Computed values

amorphous InGaZnO4 with a low mass density of 5.53 g cm⁻³, O atom (bonded to 2 Ga and 2 Zn at 1.84 to 2.47 Å), defect-free, quenched sample 3 by r2SCAN with semicore states (remark: such values missed their lab check; a learned potential made the glass) → quadrupole coupling C_Q of ¹⁷O -4.16 MHz